Calculated properties

compound & space group & theory & result \\
\hline
TaFeLi4O6 & #5 & r2SCAN+U shifted to the HSE06 gap & direct optical absorption onset E_onset at 1 μm⁻¹ 3.97 eV; calculated blueshift of the absorption onset from the bandgap 0.11 eV; direct optical absorption onset E_onset at 10 μm⁻¹ 4.76 eV; 589 nm absorption coefficient due to k-conserving transitions 0.00 per μm; ideal solar cell efficiency for a 0.5 μm thick absorber with direct absorption only 0.0 % \\
WV2O8 & #8 & r2SCAN shifted to the HSE06 gap & static refractive index n(0) 2.28; high-frequency dielectric constant 5.20; index of refraction n for 589 nm light 2.40; birefringence Δn at long wavelengths 0.111; birefringence at a wavelength of 589 nm 0.172; Abbe number 14 \\
α-Ir2CeSi2 & - & r2SCAN & Ce 5d PDOS at EF (states/eV/Ce atom) 0.55; Ce 4f PDOS at EF (states/eV/Ce atom) 1.27; Ir 5d PDOS at EF (states/eV/Ir atom) 0.26; Si 3p PDOS at EF (states/eV/Si atom) 0.17 \\
Cu2Sr2S3 & #12 & HSE06 & calculated Eg^dir 2.39 eV; calculated Eg^SOC 2.39 eV \\
InMnCsCl6 & #149 & r2SCAN+U+rVV10 & ΔE_hull 28 meV atom⁻¹; theoretical density 2.97 g/cc \\
C5H4ClNO2 & P21/c & r2SCAN+rVV10 & Vzz at the N nucleus -4.22 ×10²¹ V/m²; quadrupole asymmetry parameter for nitrogen 0.95; N NQCC (absolute value) 2.09 MHz; maximum nitrogen nuclear quadrupole resonance (NQR) frequency 2.06 MHz; Vzz at the Cl nucleus 36.2 ×10²¹ V/m²; quadrupole asymmetry parameter for chlorine 0.15 \\
SnPd4Sc & #12 & r2SCAN & V/N 16.5 Å^3/atom \\
Pb & Fm-3m & r2SCAN & density of states at the Fermi level with spin-orbit coupling 0.53 per eV per atom \\
RuWV14 & #65 & r2SCAN & V/N 13.4 Å^3/atom \\
BaCuFeCmO5 & #99 & HSE06 & calculated bandgap 2.40 eV \\
CaMnSe2O8 & #148 & r2SCAN+U & Bader volume averaged over Ca sites 13.4 Å³; Bader volume averaged over Mn sites 10.0 Å³; Bader volume averaged over Se sites 8.0 Å³; Bader volume averaged over O sites 14.0 Å³ \\
GaRu3Nb2 & #123 & r2SCAN & Js 0.025 T; electron spin polarisation at εF 29 % \\
Lu5Ge3O & P63/mcm & r2SCAN & electron occupation of the 4p subshell per germanium atom 3.1; mean energy of the filled germanium 4p states measured from the Fermi level -2.58 eV; electron occupation of the 2p subshell per oxygen atom 4.9; mean energy of the filled oxygen 2p states measured from the Fermi level -5.96 eV \\
Y9C4OI8 & #59 & r2SCAN+rVV10 & interband imaginary permittivity ε″ at 0.5 eV 0.79; interband imaginary permittivity ε″ at 0.75 eV 3.5; interband imaginary permittivity ε″ at 1 eV 1.7; interband imaginary permittivity ε″ at 1.25 eV 0.25; interband imaginary permittivity ε″ at 1.5 eV 0.55; interband imaginary permittivity ε″ at 2 eV 2.2 \\
W2CoP3 & C2/m & r2SCAN & V/N 13.9 Å^3/atom \\
Y2CrZnAs2O2 & P-4m2 & HSE06 & calculated single-spin-channel band gap 2.08 eV \\
Zn3RhBa & #12 & r2SCAN & 450 nm reflectance 53 %; 550 nm reflectance 57 %; 633 nm reflectance 57 %; 650 nm reflectance 57 % \\
V5Te8 & #164 & r2SCAN+rVV10 & ⟨q_Bader⟩(V) 1.14 e; ⟨q_Bader⟩(Te) -0.71 e \\
Y4Ge2C & #64 & HSE06 & calculated bandgap 0.00 eV \\
C10H8O8Zn & #15 & r2SCAN+rVV10 & electron occupation of the 2p subshell per oxygen atom 4.7; O 2p-band center vs. VBM (occupied states) -5.04 eV \\
Au2AgCs6Br3 & #12 & r2SCAN+rVV10 & formation enthalpy -1.04 eV atom⁻¹ \\
C14H12ClNO2 & #2 & HSE06 & calculated bandgap 3.29 eV \\
VAlCa2O6 & #14 & r2SCAN & formation enthalpy -3.12 eV atom⁻¹ \\
La4GaSnO & Cmcm & r2SCAN & free-carrier plasma energy without interband screening 2.05 eV; smallest principal value of unscreened ħω_p 1.88 eV; lowest plasmon energy 8.44 eV; solar absorptance at zero transmittance 49 %; T_lum (film thickness 10 nm) 31 %; hyperbolic window width 0.00 eV \\